Simulation summary

Crystal; Space group; Theory; Result
LaIn2Bi; P4/mmm; r²SCAN+rVV10; "zz component of the La electric-field-gradient tensor in its principal axis system -0.30 ×10²¹ V/m²; lanthanum electric field gradient (EFG) asymmetry parameter 0.00; magnitude of the La quadrupole coupling constant 1.51 MHz; frequency of the uppermost La NQR line 0.323 MHz; zz component of the In electric-field-gradient tensor in its principal axis system -12.1 ×10²¹ V/m²; indium electric field gradient (EFG) asymmetry parameter 0.79"
HfCoPd2; P4/mmm; r²SCAN; enthalpy of formation -0.53 eV per atom
TiPd12Bi3; P4/mmm; r²SCAN; "average QTAIM atomic volume of Ti 9.7 Å^3; average QTAIM atomic volume of Pd 16.6 Å^3; average QTAIM atomic volume of Bi 18.9 Å^3"
LaZrP2; R-3m; r²SCAN; "ħω_p 4.52 eV; r.m.s. Fermi speed 6.68 ×10⁵ m/s; interconnect figure of merit ρλ 16.6 ×10⁻¹⁶ Ω m²; min. plasma freq. 4.36 eV; largest principal value of ωp 4.60 eV; ρλ product along the best axis 16.2 ×10⁻¹⁶ Ω m²"
Ce2GeAt2; P-3m1; r²SCAN+rVV10; absolute value of the spin moment μS at the Ce site (SOC included) 1.01 μB
Ba2CrO4; P2_1/c; r²SCAN+U; "elastic stiffness constant C44 32.8 GPa; elastic stiffness constant C55 22.6 GPa; elastic stiffness constant C66 35.5 GPa; elastic stiffness constant C15 -18.8 GPa; elastic stiffness constant C25 -5.2 GPa; elastic stiffness constant C35 0.1 GPa"
AgGa5S8; P-42m; r²SCAN; "average QTAIM atomic volume of Ag 22.7 Å^3; average QTAIM atomic volume of Ga 12.6 Å^3; average QTAIM atomic volume of S 27.5 Å^3"
RbNaZnS2; C2/c; r²SCAN+rVV10; "closest Zn–S contact distance 2.34 Å; closest Na–S contact distance 2.69 Å; closest Rb–S contact distance 3.34 Å"